Calculations on dihafnium sulfide (Hf2S) (P6_3/mmc, hexagonal) (uniaxially strained by +2.4% along [11-20], zero transverse strain) with SevenNet-l3i5 (machine-learned potential) (remark: without LO-TO splitting) yield a highest optical phonon frequency at Γ of 315 cm⁻¹.

With r²SCAN, we obtain for La2LuNi2 (Cmmm) a density of states within about 0.2 eV of the Fermi energy of 0.740 states/eV per atom, a Drude plasma energy ħω_p averaged over directions of 3.129 eV and a direction-averaged ρλ of 18.70 10⁻¹⁶ Ω m².